DFT results

## trigonal TeP2O6F2 (space group No. 147)
SevenNet-0+D3(BJ) (machine-learned potential) results
volume: 14.7 Å³/atom

## monoclinic Sc3Se2P2 (space group No. 12)
r2SCAN meta-GGA results
volume: 22.1 Å³/atom

## rhombohedral Ru2GeO (space group No. 160)
DFT (PBEsol) results
volume: 13.0 Å³/atom

## tetragonal HfZr3Pt2 (space group No. 99)
mBEEF results
volume: 19.4 Å³/atom

## trigonal NiAuPb2 (space group No. 164)
HSE06 hybrid DFT results
volume: 21.7 Å³/atom

## rhombohedral Pt2Ni3 (space group No. 166)
HISS results
remark: doubtful
volume: 13.4 Å³/atom

## orthorhombic HfZr3Au8 (space group No. 71)
DFT (PBEsol) results
volume: 18.2 Å³/atom

## tetragonal ScBi2O4Br (space group No. 123)
DFT (PBEsol) results
volume: 16.1 Å³/atom